Computed values

When an In atom (bonded to 5 O at 2.09 to 2.22 Å) in amorphous phase of InGaZnO$_4$ (3 K/ps quench) (sample 7, generated by quenching, no defect introduced) is calculated with r²SCAN with semicore states (remark: such values missed their lab check, which had only other elements; a learned potential made the glass), the quadrupole coupling C_Q of ¹¹⁵In is 150 MHz.

When an In atom (neighbours O at 2.04, 2.14, 2.23 and 2.31 Å; H at 1.86 Å; nearest metal In at 3.13 Å; 1.86 Å from the defect) at an O vacancy holding two H (charge 0; as two H on metals; the missing O was bonded to 3 In and 1 Zn; nearest metals In at 2.0 Å, In at 2.2 Å, In at 2.3 Å, Zn at 3.1 Å and Ga at 3.6 Å) in amorphous In-Ga-Zn oxide (In:Ga:Zn = 2:1:1) is calculated with LAK on r²SCAN geometries (remark: such values missed their lab check, which had only other elements; a learned potential made the glass), the quadrupole coupling C_Q of ¹¹⁵In is -332 MHz and the field-gradient asymmetry η is 0.28.